Calculated properties

S-site H in free-standing 1T-ZrS2 single layer was studied in r²SCAN+rVV10, where its ground-state charge for electron chemical potential at midgap equals 1 e.

Within DFT-HSE06, a single Fe atom adsorbed on a suspended 2H-WSe2 monolayer is found to have a ground-state charge for electron chemical potential at midgap of 1 e, a highest stable charge state of 1 e and a most negative stable charge state of 0.00 e.

B_S defect in a free-standing 2H-MoS2 monolayer was studied in DFT-HSE06, where its ground-state charge for electron chemical potential at midgap equals -1 e, its highest stable charge state equals 0.00 e and its most negative stable charge state equals -1 e.

Within rev-vdW-DF2, an adatom of H on the S face on free-standing monolayer WSSe (Janus 2H) is found to have a ground-state charge for electron chemical potential at midgap of 1 e.

Within r²SCAN+rVV10, Sn on Hf's site in free-standing monolayer 1T-HfS2 is found to have a ground-state charge for electron chemical potential at midgap of 0.00 e.

Within r²SCAN+rVV10, I on N's site in free-standing monolayer h-BN (remark: a further charge may be stable) is found to have a ground-state charge for electron chemical potential at midgap of 0.00 e.

Within dielectric-dependent range-separated hybrid r²SCAN, SH on Se's site in free-standing monolayer 2H-MoSe2 is found to have a ground-state charge for electron chemical potential at midgap of 1 e, a highest stable charge state of 1 e and a most negative stable charge state of -1 e.

Within rev-vdW-DF2, CN substituting for Te in freestanding monolayer 2H-MoTe2 is found to have a ground-state charge for electron chemical potential at midgap of 1 e.

Within DFT-HSE06, an adatom of H on free-standing monolayer GeS (puckered) is found to have a ground-state charge for electron chemical potential at midgap of 1 e, a highest stable charge state of 1 e and a most negative stable charge state of -1 e.

CO on P's site in free-standing monolayer phosphorene was studied in rev-vdW-DF2, where its ground-state charge for electron chemical potential at midgap equals 0.00 e.

Within DFT-HSE06, Zn substitutional at the Ga site of freestanding single-layer GaSe is found to have a ground-state charge for electron chemical potential at midgap of -1 e, a highest stable charge state of 1 e and a most negative stable charge state of -1 e.

interstitial Si inside the layer of free-standing monolayer MoSi2N4 was studied in r²SCAN+rVV10, where its ground-state charge for electron chemical potential at midgap equals 0.00 e.

Within DFT-HSE06, P_S–V_S complex with both defects in the same S plane of free-standing monolayer 2H-WS2 is found to have a ground-state charge for electron chemical potential at midgap of -1 e, a highest stable charge state of 0.00 e and a most negative stable charge state of -1 e.

Nb replacing one Mo atom in an isolated Janus MoSSe monolayer of 2H type was studied in DFT-HSE06, where its ground-state charge for electron chemical potential at midgap equals -1 e, its highest stable charge state equals 0.00 e and its most negative stable charge state equals -1 e.

Within DFT-HSE06, F adatom on freestanding monolayer 1T-SnS2 is found to have a ground-state charge for electron chemical potential at midgap of 1 e, a highest stable charge state of 1 e and a most negative stable charge state of -1 e.

Bi-for-Se substitution in suspended single-layer SnSe with puckered (phosphorene-like) structure was studied in DFT-HSE06, where its ground-state charge for electron chemical potential at midgap equals -1 e, its highest stable charge state equals 1 e and its most negative stable charge state equals -1 e.

Within dielectric-dependent range-separated hybrid r²SCAN, B substitutional at the In site of freestanding single-layer InSe (remark: a charge is only barely stable) is found to have a ground-state charge for electron chemical potential at midgap of 0.00 e, a highest stable charge state of 2 e and a most negative stable charge state of 0.00 e.

Ga on Ge's site in free-standing monolayer GeSe (puckered) was studied in rev-vdW-DF2, where its ground-state charge for electron chemical potential at midgap equals -1 e.

Within dielectric-dependent range-separated hybrid r²SCAN, Se adatom on freestanding monolayer 1T-PtSe2 (remark: a charge is only barely stable) is found to have a ground-state charge for electron chemical potential at midgap of 0.00 e, a highest stable charge state of 1 e and a most negative stable charge state of -1 e.

Within DFT-HSE06, the S vacancy in free-standing puckered monolayer SnS is found to have a ground-state charge for electron chemical potential at midgap of 0.00 e, a highest stable charge state of 2 e and a most negative stable charge state of -2 e.

Cl substitutional at the S site of freestanding single-layer GaS was studied in r²SCAN+rVV10, where its ground-state charge for electron chemical potential at midgap equals 1 e.

As on Se's site in free-standing monolayer 1T-ZrSe2 was studied in dielectric-dependent range-separated hybrid r²SCAN, where its ground-state charge for electron chemical potential at midgap equals -1 e, its highest stable charge state equals 2 e and its most negative stable charge state equals -1 e.